{"compound": "rhombohedral KCd4As3", "space_group": "No. 166", "method": "r²SCAN", "density of states within about 0.4 eV of the Fermi energy [states/eV per atom]": 0.060}
{"compound": "Ag2HgBr4", "space_group": "I-4", "method": "GGA-PBEsol", "θD^el [K]": 90.54}
{"compound": "trigonal Mg3Nb6O11", "space_group": "No. 164", "system": "Pb at the Nb position (Pb_Nb), 1/12 substitution", "method": "r²SCAN", "net spin magnetization integrated over the cell [μ_B]": 1, "largest atomic spin magnetic moment [μ_B]": 0.110}
{"compound": "NbCr2", "space_group": "P63/mmc", "system": "(10-10) surface, 8.4 Å film", "method": "r²SCAN", "work function φ [eV]": 4.0}
{"compound": "orthorhombic SrGe2 (strontium digermanide)", "space_group": "No. 62", "system": "neutral Ge vacancy (V_Ge) (site 2 of 3), supercell of 24 atoms", "method": "r²SCAN", "net spin magnetization integrated over the cell [μ_B]": 2, "largest atomic spin magnetic moment [μ_B]": 0.168}
{"compound": "tetragonal TaRh2Zn(100) surface", "space_group": "No. 139", "system": "slab thickness = 6.1 Å", "method": "HISS+SOC", "work function φ [eV]": 4.5}
{"compound": "tetragonal YNb2Pd9", "space_group": "No. 139", "system": "Zn at the Pd position (Zn_Pd) (site 1 of 4), 1/18 substitution", "method": "optPBE-vdW", "density of states within about 0.4 eV of the Fermi energy [states/eV per atom]": 0.474}
{"compound": "monoclinic Cu2MoO5", "space_group": "No. 12", "method": "GGA-PBEsol", "density of states within about 0.4 eV of the Fermi energy [states/eV per atom]": 0.335, "spin polarization around the Fermi energy [%]": -18.76, "largest atomic spin magnetic moment [μ_B]": 0.401}
{"compound": "SnSi4", "space_group": "Cm", "method": "HSE06", "calculated maximum gap around the Fermi energy [eV]": 0.546, "calculated HOMO-LUMO gap [eV]": 0.546}
{"compound": "Ag14GaSn", "space_group": "Amm2", "system": "neutral Ag interstitial, 32-atom cell, from the pure elements", "method": "SG4", "remark": "doubtful: it includes the strain energy of another functional's geometry", "formation enthalpy [eV]": 1.5}
{"compound": "L12 Pt3In", "space_group": "Pm-3m", "system": "As substituting for In, 25% As", "method": "r²SCAN", "cell length a [angstrom]": 4.001, "mean dopant-site bond length (CN = 12) [angstrom]": 2.821, "volume change per atom [%]": -0.973}
{"compound": "orthorhombic TlGaO2(010) surface", "space_group": "No. 46", "system": "slab thickness = 4.0 Å", "method": "GGA-PBEsol", "calculated band gap [eV]": 2.2}